{"compound": "TiN(001)/m-HfO₂(010)/TiN(001) stack with 7.5 extra O atoms per nm²", "system": "model's 8 Ti atoms bonded to five N and two O in the electrode in a stack", "method": "PBEsol on r²SCAN geometries", "remark": "atoms' shifts narrowly missed their lab check; one small model of the interface", "initial-state ⟨ΔEB⟩ of Ti 2p referenced to the mean line inside the electrode [eV]": 0.81, "lowest titanium 2p core-level binding-energy shift (initial state) from the average over the interior of the electrode [eV]": 0.49, "maximum initial-state Ti 2p core-level shift relative to the mean line inside the electrode [eV]": 1.19}